First-principles data

A neutral fluorine-site vacancy in ReAgF$_{6}$ (space group R$\bar{3}$) (32-atom supercell) was studied in PBEsol, where its mean outward shift of the defect site's first shell of neighbours equals 0.165 Å and its largest shift of a host atom equals 0.713 Å. Within r2SCAN, a neutral silver-on-gallium antisite (site 1 of 2) in Ag$_{12}$Ga$_{3}$Sn (space group P4/mmm) (32-atom supercell) is found to have a mean outward shift of the defect site's first shell of neighbours of 0.016 Å and a largest shift of a host atom of 0.035 Å. A neutral titanium-site vacancy (site 2 of 3) in Ti$_{3}$MoNi$_{4}$Si$_{4}$ (space group Pm) (24-atom supercell) was studied in r2SCAN, where its mean outward shift of the defect site's first shell of neighbours equals -0.026 Å and its largest shift of a host atom equals 0.113 Å. A neutral aluminum-site vacancy (14-fold site) in ZrFe$_{4}$Al$_{8}$ (space group I4/mmm) (26-atom supercell) was studied in PBEsol, where its mean outward shift of the defect site's first shell of neighbours equals -0.020 Å and its largest shift of a host atom equals 0.169 Å.